Q: What does r²SCAN+rVV10 give for the ligand transfer F* + HI → I* + HF, which hands I to a top Si atom (originally bonded to 3 O and 1 F) on α-cristobalite SiO2(101) at a surface fluorine density of 4.9 nm⁻² (1.63 nm² cell)?
A: The I-Si separation at the saddle point (bond formed in the reaction) is 2.79 Å, the H-F separation at the saddle point (bond formed in the reaction) is 1.09 Å, the r(H-I) at the TS, bond broken is 1.95 Å, the r(F-Si) at the TS, bond broken is 1.87 Å and the ν_imag of the transition state (lower bound) is 320 cm^-1.